First-principles data

Q: What does rev-vdW-DF2 give for MoSe2Te2W in No. 187?
A: The bulk modulus is 46 GPa.

Q: What does PET-OMAD-S (machine-learned potential) give for Hf2S6SrW2 in No. 123?
A: The bulk modulus is 102 GPa.

Task: estimate the MACE-MPA-0 (machine-learned potential) result for L12 Al3Lu (on the lattice of LuGa3).
Answer: bulk modulus 76 GPa

Task: estimate the SevenNet-l3i5 (machine-learned potential) result for Hf2ZrSnS8 in R3m.
Answer: bulk modulus 63 GPa